First-principles data

formula; system; method; remark; result
zinc- and silicon-codoped wurtzite GaN, with 16.7% and 16.7% of cation sites occupied, respectively; (0001) film at 0% biaxial strain, one quasi-random Ga32Zn8Si8N48 cell; r2SCAN+rVV10; -; "cell volume divided by the number of cation sites 22.01 Å3; c/a 1.629; mean internal coordinate u 0.3763; in-plane film stress, averaged over the two in-plane directions (tensile > 0) 0.0 GPa"
polar orthorhombic (Pca21) Hf0.5Zr0.5O2 with Ti on 6.25% of the cation sites; clamped to the polar phase's (111) plane at -2% biaxial strain, in its own lowest orientation, one quasi-random Hf15Zr15Ti2O64 cell; r2SCAN+rVV10; -; "cell volume divided by the number of cation sites 32.42 Å3; in-plane film stress, averaged over the two in-plane directions (tensile > 0) -8.4 GPa"
polar orthorhombic (Pca21) ZrO2 with Zn on 3.12% of the cation sites and compensating vacancies on 1.56% of the O sites; (001) film at -2% biaxial strain, one quasi-random Zr31ZnO63 cell; r2SCAN+rVV10; -; "cell volume divided by the number of cation sites 33.00 Å3; mean polar off-site displacement of the anion sublattice from fluorite 0.293 Å; in-plane film stress, averaged over the two in-plane directions (tensile > 0) -9.2 GPa"
Sc-doped monoclinic Hf₀.₅Zr₀.₅O₂ (P21/c) with Sc on 6.25% of cation sites and charge-compensating vacancies on 1.56% of O sites; clamped to the polar phase's (001) plane at +2% biaxial strain, in its own lowest orientation, one quasi-random Hf15Zr15Sc2O63 cell; r2SCAN+rVV10; -; "cell volume divided by the number of cation sites 34.79 Å3; in-plane film stress, averaged over the two in-plane directions (tensile > 0) 0.1 GPa"
tetragonal (P42/nmc) ZrO2 with Sc on 6.25% of the cation sites and Nb on 6.25% of the cation sites; stress-free, one quasi-random Zr28Sc2Nb2O64 cell; r2SCAN+rVV10; -; cell volume divided by the number of cation sites 33.45 Å3
polar Pca2₁ phase of ZrO₂ with 6.25 cat.% Sc and compensating vacancies on 1.56% of O sites; (001) film at -1% biaxial strain, one quasi-random Zr30Sc2O63 cell, uniform polarization reversal with oxygen crossing the cation planes, through Pbcm; r2SCAN+rVV10; -; "transition-state cell volume normalised by the number of cation sites 32.93 Å3; calculated bandgap energy (at the transition state) 3.7 eV"
polar Pca2₁ phase of Hf₀.₅Zr₀.₅O₂ with 6.25 cat.% Ce; (111) film at +1% biaxial strain, one quasi-random Hf15Zr15Ce2O64 cell, uniform polarization reversal with the polar and spacer layers swapping roles; r2SCAN+rVV10; another path to the same state is lower; "transition-state cell volume normalised by the number of cation sites 35.69 Å3; calculated bandgap energy (at the transition state) 2.5 eV"
polar orthorhombic (Pca21) HfO2 with Bi on 12.5% of the cation sites and compensating vacancies on 3.12% of the O sites; stress-free, one quasi-random Hf28Bi4O62 cell, uniform polarization reversal with the polar and spacer layers swapping roles; r2SCAN+rVV10; -; "transition-state cell volume normalised by the number of cation sites 34.40 Å3; calculated bandgap energy (at the transition state) 3.2 eV"
tetragonal (P42/nmc) HfO2 with Sc on 6.25% of the cation sites and compensating vacancies on 1.56% of the O sites; clamped to the polar phase's (111) plane at +3% biaxial strain, in its own lowest orientation, one quasi-random Hf30Sc2O63 cell; r2SCAN+rVV10; the tetragonal cell is distorted, and is tetragonal only on average; "cell volume divided by the number of cation sites 33.81 Å3; in-plane film stress, averaged over the two in-plane directions (tensile > 0) 3.5 GPa"
non-polar orthorhombic HfO₂ (space group Pbcn) co-doped with 6.25 cat.% In and 6.25 cat.% Ta; stress-free, one quasi-random Hf28In2Ta2O64 cell; r2SCAN+rVV10; -; cell volume divided by the number of cation sites 36.39 Å3
beryllium- and tin-codoped wurtzite AlN, with 4.17% and 4.17% of cation sites occupied, respectively; stress-free, one quasi-random Al44Be2Sn2N48 cell; r2SCAN+rVV10; -; "cell volume divided by the number of cation sites 20.87 Å3; c/a 1.603; mean internal coordinate u 0.3813"
polar orthorhombic (Pca21) Hf0.5Zr0.5O2 with Al on 6.25% of the cation sites, Sc on 6.25% of the cation sites and compensating vacancies on 3.12% of the O sites; stress-free, one quasi-random Hf14Zr14Al2Sc2O62 cell; r2SCAN+rVV10; a more distorted form of the stress-free polar phase is lower; "cell volume divided by the number of cation sites 33.06 Å3; mean polar off-site displacement of the anion sublattice from fluorite 0.246 Å"
indium-doped wurtzite GaN (41.7% of cation sites); stress-free, one quasi-random Ga28In20N48 cell; r2SCAN+rVV10; -; "cell volume divided by the number of cation sites 25.83 Å3; c/a 1.623; mean internal coordinate u 0.3775"
layered Al-doped Pca2₁ HfO₂, Al on 12.5% of cation sites filling adjacent cation planes ⊥ b in turn, with compensating vacancies on 3.12% of O sites; stress-free, Hf28Al4O62 cell; r2SCAN+rVV10; -; "cell volume divided by the number of cation sites 32.54 Å3; mean polar off-site displacement of the anion sublattice from fluorite 0.238 Å"
polar Pca2₁ phase of ZrO₂ with 6.25 cat.% Gd and compensating vacancies on 1.56% of O sites; (001) film at -1% biaxial strain, one quasi-random Zr30Gd2O63 cell, uniform polarization reversal through the tetragonal structure; r2SCAN+rVV10; 4f levels left out; "transition-state cell volume normalised by the number of cation sites 33.94 Å3; calculated bandgap energy (at the transition state) 4.2 eV"
zinc blende GaN doped with 16.7% Y on the cation sites; stress-free, one quasi-random Ga40Y8N48 cell; r2SCAN+rVV10; -; cell volume divided by the number of cation sites 24.54 Å3